Calculated properties

I41/amd NbBO4(110) on R-3m B6O(10-11) by r2SCAN+rVV10 → work of separation per unit area 3.14 J/m^2, minimum interfacial distance 1.47 Å, potential step due to the interface dipole 0.06 eV